Calculated properties

AgAl (space group P6_3/m)
functional: r2SCAN
unit-cell edge length a: 7.249 Å
c-axis lattice parameter: 4.717 Å
ρ_calc: 6.258 g cm⁻³